Simulation summary

Task: estimate the r²SCAN+rVV10 result for MgBe2Cl6 in P21/c.
Answer: net moment 0.00 μB per atom

Task: estimate the phonons alone in PBEsol, at 300 K result for Sc2IrPd in Fm-3m.
Answer: mean free path of electrons at 300 K 16.5 nm

Task: estimate the DFT-r2SCAN result for LaSiH in Cmcm.
Answer: logarithmic mean energy of the phonons that couple in r2SCAN 26.0 meV and product of λ and the phonons' mean square energy in r2SCAN 544 meV²

Task: estimate the r²SCAN+rVV10 result for intermetallic ScZr in Pmma.
Answer: highest plasma frequency 3.67 eV and ratio of the highest to the middle plasma frequency 1.2

Task: estimate the PBEsol, from the Fermi surface result for Hf3H2S2 in R-3m.
Answer: mean plasma frequency 3.44 eV

Q: What does DFT-r2SCAN give for ZrBa3Sb2O9 in P3m1?
A: The density is 6.48 g/cm³ and the cohesive energy is 5.49 eV/atom.

Task: estimate the r²SCAN, of the electrons alone, at long wavelengths result for RbB2F7 in C2.
Answer: refractive index 1.298 and birefringence 0.015

Task: estimate the PBEsol, for the best-conducting or the mean polarisation result for intermetallic CaMgIn2 in Fm-3m (wavelength: 555, thickness: 10).
Answer: energy of the lowest plasmon for the best-conducting or the mean polarisation 11.38 eV

Q: What does DFT-r2SCAN give for Li2MgIrGe in R3m?
A: The density is 6.83 g/cm³, the cohesive energy is 3.60 eV/atom and the states at Fermi level is 0.169 per eV per atom.

Task: estimate the r²SCAN+rVV10 result for the thallium beryllium chloride Tl2BeCl4 in Pnma.
Answer: energy of formation -1.48 eV per atom

Q: What does r²SCAN+rVV10 give for Mo3HgTe2Se4 in P-6m2 (remark: without LO-TO splitting)?
A: The top optical phonon is 347 cm⁻¹.

Q: What does r²SCAN+rVV10 give for NaCdF3 in R3c?
A: The volume is 13.9 Å³ per atom.

Q: What does r²SCAN+rVV10 give for half-Heusler CdCuSb?
A: The mean absorption of a small sphere in water from 700 to 1350 nm is 5.0 μm² per μm³ and the mean absorption of a small sphere in water from 400 to 700 nm is 7.1 μm² per μm³.

Q: What does DFT-r2SCAN give for Cu3Au-type Ir3Ti?
A: The energy of formation is -0.78 eV per atom.

Q: What does DFT-r2SCAN give for the lithium magnesium hafnium hydride LiMgHfH5 in R3m?
A: The net moment is 0.00 μB per atom.

Task: estimate the r²SCAN+rVV10 result for Hg2Zn3C4N4Cl2 in C222 (remark: without LO-TO splitting).
Answer: top optical phonon 2264 cm⁻¹